Calculated properties

| compound | case | functional | remark | result |
|---|---|---|---|---|
| fluorinated (-111) surface of monoclinic HfO2 with 18.3 F atoms per nm² | C atom (bonded to 3 H and Al; one of 2 alike) of intact adsorbed AlMe2Cl, adsorbed at a surface density of 0.76 × 10¹⁴ per cm² | r2SCAN+rVV10 | the surface is metastable, as it has a lower form; a bond of the surface opens | bond length C-H 1.09 Å; bond length C-Al 1.93 Å; height above the adsorbate-free surface's top heavy atom 2.1 Å |
| α-cristobalite SiO2(101) with 4.9 single silanols per nm² | C atom (in C12H31GaN3; bonded to 3 H and C; C-C 1.53 Å; one of 5 alike) of reacted Ga(NEt2)3 (turned into C12H31GaN3 (with H from the slab, on O)), coverage 0.61 per nm² | r2SCAN+rVV10 | other products may be lower | bond length C-H 1.09 Å; height above the adsorbate-free surface's top heavy atom 4.8 Å |